Compound	System	Theory	Remark	Result
amorphous In-Ga-Zn oxide (In:Ga:Zn = 1:3:6)	O atom (bonded to 4 Zn; to 1 In and 4 Zn without the defect; 3.51 Å from the defect) at interstitial H (charge -1; as a hydroxyl; nearest metals Zn at 2.3 Å, Zn at 2.4 Å, Ga at 2.6 Å, Zn at 2.6 Å and In at 3.0 Å)	DFT-r2SCAN	not checked against measurements; a learned potential made the glass; metals trap two of the electrons, and in HSE06 such forms are almost never as stable as charge +1; includes a lasting rearrangement of the glass; without the cell's charged background, about 0.2 eV higher per unit of positive charge; with the core hole its sign may differ	initial-state O 1s core-level binding energy shift relative to the O average in the defect-free film -0.24 eV; initial-state O 1s core-level shift (CLS) from the same atom's binding energy in the pristine structure -0.64 eV
amorphous In-Ga-Zn oxide (In:Ga:Zn = 3:2:1)	O atom (neighbours Ga at 1.86 Å (which has 4 O), Ga at 2.02 Å (5 O), In at 2.12 Å (6 O), In at 2.18 Å (6 O)), defect-free, quenched sample 5	DFT-r2SCAN	not checked against measurements; a learned potential made the glass	initial-state O 1s core-level binding energy shift relative to the O average in the defect-free film 0.30 eV
amorphous In-Ga oxide (In:Ga = 1:2)	O atom (bonded to 1 In and 3 Ga; 3.80 Å from the defect) at an O vacancy holding two H (charge 0; as two H on metals; the missing O was bonded to 2 Ga; nearest metals Ga at 1.7 Å, Ga at 1.9 Å, Ga at 2.6 Å, In at 3.4 Å and In at 3.5 Å)	DFT-r2SCAN	not checked against measurements; a learned potential made the glass; includes a lasting rearrangement of the glass; with the core hole its sign may differ	initial-state O 1s core-level binding energy shift relative to the O average in the defect-free film 0.19 eV; initial-state O 1s core-level shift (CLS) from the same atom's binding energy in the pristine structure 0.02 eV
a-In-Ga-O (cation ratio In:Ga = 1:1)	O atom (bonded to 2 In and 1 Ga; 3.92 Å from the defect) at interstitial H (charge +1; as a hydroxyl; nearest metals Ga at 2.3 Å, Ga at 2.4 Å, Ga at 2.7 Å, Ga at 2.8 Å and In at 2.9 Å)	DFT-r2SCAN	not checked against measurements; a learned potential made the glass; without the cell's charged background, about 0.2 eV higher per unit of positive charge; with the core hole its sign may differ	initial-state O 1s core-level binding energy shift relative to the O average in the defect-free film 0.31 eV; initial-state O 1s core-level shift (CLS) from the same atom's binding energy in the pristine structure 0.10 eV
amorphous phase of In-Ga-Zn-O with 2:3:1 cation stoichiometry	O atom (bonded to 1 In, 2 Ga and 1 Zn; 2.42 Å from the defect) at an O vacancy (charge 0; the missing O was bonded to 1 In and 2 Ga; nearest metals Ga at 1.6 Å, Ga at 1.6 Å, In at 2.3 Å, Ga at 3.5 Å and Ga at 3.8 Å)	DFT-r2SCAN	not checked against measurements; a learned potential made the glass; with the core hole its sign may differ	initial-state O 1s core-level binding energy shift relative to the O average in the defect-free film 1.39 eV; initial-state O 1s core-level shift (CLS) from the same atom's binding energy in the pristine structure 0.30 eV
amorphous phase of In-Ga-Zn-O with 2:1:3 cation stoichiometry	O atom (bonded to 1 In, 1 Ga and 2 Zn; 3.70 Å from the defect) at an O vacancy with two H 3.6 and 3.9 Å away (charge +2; as one H on metal and a hydroxyl; the missing O was bonded to 1 In and 3 Zn; the metals nearest to the vacant site are Zn at 1.7 Å, Zn at 2.2 Å, Zn at 2.2 Å, In at 2.5 Å and Zn at 3.0 Å)	DFT-r2SCAN	not checked against measurements; a learned potential made the glass; without the cell's charged background, about 0.2 eV higher per unit of positive charge; with the core hole its sign may differ	initial-state O 1s core-level binding energy shift relative to the O average in the defect-free film 0.52 eV; initial-state O 1s core-level shift (CLS) from the same atom's binding energy in the pristine structure -0.14 eV
amorphous Ga-Zn oxide (Ga:Zn = 1:1)	O atom (bonded to 2 Ga and 1 Zn; 3.65 Å from the defect) at interstitial H (charge -1; as H on metal; nearest metals Ga at 1.5 Å, Zn at 2.1 Å, Ga at 2.7 Å, Zn at 2.9 Å and Ga at 3.1 Å)	DFT-r2SCAN	not checked against measurements; a learned potential made the glass; usually not the lowest form at this charge; without the cell's charged background, about 0.2 eV higher per unit of positive charge; with the core hole its sign may differ	initial-state O 1s core-level binding energy shift relative to the O average in the defect-free film 0.01 eV; initial-state O 1s core-level shift (CLS) from the same atom's binding energy in the pristine structure -0.09 eV
a-Ga-Zn-O (cation ratio Ga:Zn = 5:1)	O atom (bonded to 3 Ga; 3.10 Å from the defect) at an O vacancy holding two H (charge +2; as one H on metal and a hydroxyl; the missing O was bonded to 3 Ga; nearest metals Ga at 1.6 Å, Ga at 2.6 Å, Ga at 3.0 Å, Ga at 3.3 Å and Ga at 3.3 Å)	DFT-r2SCAN	not checked against measurements; a learned potential made the glass; without the cell's charged background, about 0.2 eV higher per unit of positive charge; with the core hole its sign may differ	initial-state O 1s core-level binding energy shift relative to the O average in the defect-free film 0.47 eV; initial-state O 1s core-level shift (CLS) from the same atom's binding energy in the pristine structure 0.32 eV